r2SCAN run on CdSiN2 (I-42d, No. 122), P = 8 GPa finished: ΔV/V = -3.766 %
HSE06+D3 run on ordered GaTe0.5S0.5 (P63mc, No. 186), P = 4 GPa finished: ΔV/V = -12.04 %
HSE06 run on Pb3S2Se (I4/mmm, No. 139), P = 2 GPa finished: ΔV/V = -3.352 %
r2SCAN+D3(BJ) run on BSe (R-3m, No. 166), P = 0.5 GPa finished: ΔV/V = -1.461 %